Simulation summary

* orthorhombic lutetium niobate (LuNbO<sub>4</sub>) (Cmc2<sub>1</sub>): hybrid DFT (HSE06) (remark: without LO-TO splitting) highest Γ-point phonon frequency 923 cm-1
* α-cadmium sulphate: DFT (r2SCAN) (remark: without LO-TO splitting) highest Γ-point phonon frequency 1110 cm-1
* tetragonal LaYPd<sub>2</sub> (P4/mmm): DFT-PBEsol (remark: without LO-TO splitting) highest Γ-point phonon frequency 167 cm-1
* LaYCu2Ga6 (Amm2): hybrid DFT (HSE06) (remark: without LO-TO splitting) highest Γ-point phonon frequency 253 cm-1
* Ta2Ti2GeSi (P4mm): DFT (r2SCAN) (remark: without LO-TO splitting) highest Γ-point phonon frequency 419 cm-1
* tetragonal ScPd<sub>2</sub>Si<sub>2</sub> (I4/mmm): DFT (r2SCAN) (remark: without LO-TO splitting) highest Γ-point phonon frequency 509 cm-1
* trigonal thallium(I) selenide (Tl<sub>2</sub>Se) (P-3m1): vdW-DF3-opt1 (remark: without LO-TO splitting) highest Γ-point phonon frequency 100 cm-1
* PtPdPb (C2/m): DFT-PBEsol (remark: without LO-TO splitting) highest Γ-point phonon frequency 153 cm-1